Simulation summary

compound & space group & case & functional & result \\
\hline
HfZrO4 & Cmmm & La on Hf's site & r²SCAN & Bader charge of the La atom in charge state +1 2.17 e \\
orthorhombic antimony trisulfide & - & substitutional La impurity at the Sb site (La$_{\mathrm{Sb}}$), at the 4c position, 6 × S at ⟨d⟩ = 2.84 Å & r2SCAN+rVV10 & Bader charge of the La atom in charge state +2 1.93 e; Bader charge of the La atom in charge state 0 1.93 e; Bader charge of the La atom in charge state -2 1.90 e \\